Calculations on tetragonal MnAu$_{2}$ (I4/mmm) with r²SCAN yield a computed SOC-corrected band gap of 0.00 eV.
With r2SCAN+rVV10 shifted to the HSE06 gap, we obtain for Rb2CoSe2 (Ibam) an a-axis refractive index at 589 nm of 1.98, a refractive index n$_{b}$ at 589 nm of 1.99 and a refractive index for 589 nm light polarised parallel to the c-axis of 2.17.
With r2SCAN+rVV10, we obtain for orthorhombic Sr$_{3}$Ni (Cmcm) a second-order elastic constant C$_{11}$ of 41.1 GPa, a second-order elastic constant C$_{12}$ of 11.2 GPa, a second-order elastic constant C$_{13}$ of 16.0 GPa, a second-order elastic constant C$_{22}$ of 31.2 GPa, a second-order elastic constant C$_{23}$ of 8.9 GPa and a second-order elastic constant C$_{33}$ of 26.9 GPa.
With r²SCAN, we obtain for tetragonal ordered Sr$_{0.8}$Ca$_{0.2}$Mg (P4/mmm) a strontium 4d density of states at the Fermi energy per eV per strontium atom of 1.04 and a calcium 3d density of states at the Fermi energy per eV per calcium atom of 0.86.
Calculations on hexagonal BaIr$_{3}$Zn$_{2}$ (P6/mmm) with r²SCAN yield a bulk modulus B$_{0}$ of 150 GPa.
With r²SCAN, we obtain for YCu2Al4 (Pnma) a 450 nm reflectance of 61 %, a 550 nm reflectance of 57 %, a 633 nm reflectance of 55 % and a 650 nm reflectance of 55 %.
Calculations on monoclinic (H$_{3}$O)$_{4}$(SO$_{4}$)$_{2}$·9H$_{2}$O (Cm) with r2SCAN+rVV10 yield an E$_{form}$ of -1.13 eV/atom.
With r²SCAN, we obtain for rhombohedral YAg$_{2}$Zn$_{9}$ (R$\bar{3}$m) an interband part of Im ε(ω) at a photon energy of 3 eV of 19 and an interband part of Im ε(ω) at a photon energy of 5 eV of 4.7.